Simulation summary

formula & symmetry & case & theory & remark & result \\
\hline
Si(CH3)3(N(C(CH3)(NCH3))(CH3))/Ru(0001) & - & - & rev-vdW-DF2 & this method missed its lab check on binding energies & harmonic free energy of adsorption at 10 Pa (200 °C) -0.38 eV; harmonic free energy of adsorption at 10 Pa (300 °C) -0.02 eV; harmonic free energy of adsorption at 10 Pa (400 °C) 0.33 eV \\
(011) twin boundary in C54 TiSi2 decorated with H interstitials & - & 0.88 solute atoms per nm², with a the shortest axis and c the longest & r²SCAN & - & shortest H-Ti distance 1.83 Å; shortest H-Si distance 1.92 Å; Bader charge of the H solute -0.53 e; expansion normal to the boundary, relative to the clean one 0.01 Å \\
amorphous indium gallium zinc oxide with an atomic ratio of In:Ga:Zn = 1:1:4 & - & O atom (neighbours Zn at 1.98 Å (which has 3 O), Zn at 1.98 Å (4 O), In at 2.09 Å (5 O), In at 2.18 Å (6 O); 2.69 Å from the defect) at an O vacancy holding two H (charge 0; as two H on metals; the missing O was bonded to 1 In and 3 Zn; nearest metals Zn at 1.9 Å, Zn at 2.1 Å, Zn at 2.3 Å, In at 2.6 Å and Zn at 3.1 Å) & HSE06 ΔSCF on r2SCAN geometries & not checked against measurements; a learned potential made the glass & core-level O 1s binding-energy shift (relative to its element's mean in the defect-free film) 0.47 eV \\
polar orthorhombic (Pca21) HfO2 with Yb on 6.25% of the cation sites and compensating vacancies on 1.56% of the O sites & - & stress-free, one quasi-random Hf30Yb2O63 cell, uniform polarization reversal with oxygen crossing the cation planes, through Pbcm & r2SCAN+rVV10 & not checked against measurements & switching barrier 167.1 meV per formula unit; energy of the reversed state relative to the start, with the dopants left in place 2.6 meV per formula unit; spontaneous polarization (half the charge switched along c) 67.2 μC/cm² \\
P21/c-phase HfO2 doped with scandium (6.25% of cations), with oxygen vacancies on 1.56% of oxygen sites for charge compensation and on another 3.12% without compensation & - & stress-free, one quasi-random Hf30Sc2O61 cell & HSE06 & not checked against measurements & shortest edge of the pseudocubic cell 5.126 Å; middle edge of the pseudocubic cell 5.165 Å; longest edge of the pseudocubic cell 5.284 Å \\
WC & #187 & vacancy-assisted Co migration, on W's site, paired with a vacancy of W, rich limits set by the pure elements or spontaneous vacancies, ignoring other compounds & PBEsol on r2SCAN geometries & the same calculation in r2SCAN missed its lab check; diffusion in real samples may be far faster & activation energy of diffusion with equilibrium vacancies (W-rich) 10.02 eV; activation energy of diffusion with equilibrium vacancies (C-rich) 9.52 eV \\
amorphous indium gallium zinc oxide with an atomic ratio of In:Ga:Zn = 4:1:1 & - & Ga atom (bonded to 4 O; 3.75 Å from the defect) at an O vacancy (charge +2; the missing O was bonded to 4 In; nearest metals In at 2.3 Å, In at 2.3 Å, In at 2.5 Å, In at 2.6 Å and Ga at 3.7 Å) & LAK on r2SCAN geometries & such values missed their lab check; a learned potential made the glass & quadrupole coupling C_Q of ⁷¹Ga 16.1 MHz \\
HfN & #225 & vacancy-assisted Al migration, on Hf's site, paired with a vacancy of Hf, rich limits set by the pure elements or spontaneous vacancies, ignoring other compounds & PBEsol on r2SCAN geometries & the same calculation in r2SCAN missed its lab check; diffusion in real samples may be far faster & activation energy of diffusion with equilibrium vacancies (Hf-rich) 6.11 eV; activation energy of diffusion with equilibrium vacancies (N-rich) 4.21 eV \\
gas-phase dissociation BH(OH2)⁻ (in loosely held pieces) → B(OH2)⁻ (as loosely held pieces) + H & - & - & ωB97M-V//ωB97X-D3(BJ) & not checked against measurements; more diffuse functions might bind the anion more & dissociation energy at 0 K 1.49 eV \\
amorphous Al2O3 surface with an OH density of 7.2 nm⁻² & - & reaction B2H6 → B2H6* (in which its B-H bond parts), 1.11 nm² cell & HSE06-D3(BJ)//r2SCAN+rVV10 & r2SCAN+rVV10 missed its lab check on barriers; one patch of a glass that a learned potential made; the slab has a lower form & transition-state energy (relative to the separated reactants) -0.10 eV \\
bare monoclinic ZrO2(-111) & - & C atom (bonded to 2 H, C and S) of intact adsorbed EtSH, coverage 0.75 per nm² & HSE06 ΔSCF on r2SCAN+rVV10 geometries & its lab check passed, but had no case like this & core-level C 1s binding energy (from the vacuum level of the adsorbate-free surface, calibrated to one measured line) 290.93 eV \\
gaseous Si(vinyl)Cl2⁻ & - & singlet, anion of: dichloro(vinyl)silicon & ωB97X-D3(BJ) & - & Si-C distance (center to ligand) 1.915 Å; Si-Cl distance (center to ligand) 2.212 Å; C-Si-Cl angle 95 degrees; Cl-Si-Cl angle 97 degrees \\